HSE06 run on cubic Li4Cl3Br (Pm-3m), neutral point defect Cl_Br, 32 atoms per supercell, pure elements as reference (remark: doubtful: it includes the strain energy of another functional's geometry) finished: formation enthalpy = -0.57 eV
PBEsol run on tetragonal IrCr5 (P4/mmm), neutral point defect V_Ir, 24-atom supercell (remark: doubtful) finished: D(E) averaged from about 0.4 eV below to about 0.4 eV above EF = 1.020 states/eV per atom, spin polarization ratio near the Fermi energy = 10.38 %, total spin moment per cell = 3.342 μB, maximum spin magnetic moment on a single atom = 0.610 μB
r2SCAN run on monoclinic Mo3WTaS10 (Cm) finished: D(E) averaged from about 0.4 eV below to about 0.4 eV above EF = 0.220 states/eV per atom
r2SCAN run on tetragonal Zn2MgS3 (I-4m2) finished: unit-cell edge length a = 3.869 Å, lattice parameter c = 16.49 Å
HISS run on monoclinic Ta5Zr3C8 (Cm) finished: D(E) averaged from about 0.4 eV below to about 0.4 eV above EF = 0.208 states/eV per atom
HISS run on PtTe (P42/mmc), (101) surface, 3.4 Å film finished: computed band gap = 0.00 eV [experiment: bulk PtTe (orthorhombic): band gap 0 eV (a metal, no gap)]
r2SCAN run on tetragonal RuMoTi2 (P4/mmm), neutral point defect V_Mo, 32-atom supercell finished: mean outward relaxation of the nearest neighbours around the defect = -0.025 Å, maximum atomic displacement in the host lattice = 0.031 Å
HISS run on cubic Cu3Pt (Pm-3m), point defect Fe_Pt, doped with 11.1% iron (remark: doubtful: the cells may be in different spin or electronic states, so their differences needn't come from the stated change) finished: D(E) averaged from about 0.4 eV below to about 0.4 eV above EF = 0.199 states/eV per atom, spin polarization ratio near the Fermi energy = -4.94 %, total spin moment per cell = 4.013 μB, maximum spin magnetic moment on a single atom = 3.632 μB
HSE06 run on trigonal MnBa3Sb2O6 (P-3m1), (10-10) face, thickness t = 5.0 Å finished: D(E) averaged from about 0.2 eV below to about 0.2 eV above EF = 0.244 states/eV per atom, spin polarization ratio near the Fermi energy = 99.96 %, maximum spin magnetic moment on a single atom = 3.361 μB
r2SCAN run on GaTi2C MAX phase (P6_3/mmc), point defect Ge_C, 1-in-8 replacement finished: energy of substitution = 4.20 eV
HSEsol run on cubic InPtV6 (Pm-3), point defect Pd_Pt, 1-in-4 replacement finished: D(E) averaged from about 0.4 eV below to about 0.4 eV above EF = 0.742 states/eV per atom
HSE06+D3(BJ) run on PuBr3-type NdBr3, two-dimensional crystal, 2-layer stack finished: IP = 7.57 eV
r2SCAN run on tetragonal Zn2PtTa (P4mm), point defect W_Ta, 1-in-8 replacement finished: energy of substitution = 0.73 eV
r2SCAN run on CaNi3Sb2 (C2/m), (100) surface, 21.3 Å film finished: specific surface energy = 1.07 J m⁻²
RS-DDH run on Cd5S3Se2 (C2) finished: computed largest energy gap near the Fermi level = 1.956 eV, computed gap between the highest occupied and lowest unoccupied levels = 1.956 eV
HSE06 run on orthorhombic Al3Ga3InSb7 (Imm2), neutral point defect Al_Ga (site 2 of 3), 28-atom supercell finished: computed largest energy gap near the Fermi level = 1.187 eV, computed gap between the highest occupied and lowest unoccupied levels = 1.187 eV